Simulation summary

GGA-PBEsol run on bare Ir(111), band of the rock of CH3 bonded to Si (the 3rd highest in wavenumber of 3 such; one mode per cell) at the reacting site after the step SiHMe3 → SiMe3* + H*, 1.0 nm² cell (remark: such values missed their lab check in r2SCAN+rVV10; the product may have lower forms) finished: band position (harmonic approximation) = 631 1/cm
rev-vdW-DF2 run on (101)-oriented alpha-cristobalite SiO2 with 4.9 Q3 Si-OH surface sites per nm², band of the wag of CH2 bonded to C and Si (mixed with the rock of CH3 bonded to C; one mode per cell) at the reacting site after the step O-H* + Si(nPr)Cl3 → O-Si(nPr)Cl2* + HCl, 1.6 nm² surface cell (remark: such values missed their lab check in r2SCAN+rVV10; the product may have lower forms) finished: band position (harmonic approximation) = 1188 1/cm
r2SCAN+rVV10 run on amorphous InGaZnO4 surface carrying 6.9 × 10¹⁴ OH/cm², band of the bend of OH bonded to Ga and In (mixed with the antisymmetric deformation of SiH3 bonded to O; the higher in wavenumber of 2 such; 2 modes per cell) at the reacting site before the step O-H* + O-SiH3* → (O)2SiH2* + H2 (earlier: SiH3(NiPr2) binds at O-H and loses NiPr2 as HNiPr2), 1.2 nm² surface cell (remark: such values missed their lab check in r2SCAN+rVV10; one small patch, and a learned potential made the glass) finished: intensity-weighted band centre (harmonic) = 974 1/cm, harmonic wavenumber after deuteration (H → D) = 719 1/cm
r2SCAN+rVV10 run on hydrogen-terminated silicon (100)-(2×1) with one hydrogen atom at each end of every dimer, band of the C-C stretch of CH bonded to two C and Hf (mixed with the bend of CH bonded to two C and Hf; the 2nd highest in wavenumber of 3 such; 5 modes per cell) at the reacting site after the step Si-H* + Hf(MeCp)2Me(OMe) → Si-Hf(MeCp)2(OMe)* + CH4, 1.2 nm² surface cell (remark: the product may have lower forms) finished: intensity-weighted band centre (harmonic) = 1407 1/cm, harmonic wavenumber after deuteration (H → D) = 1363 1/cm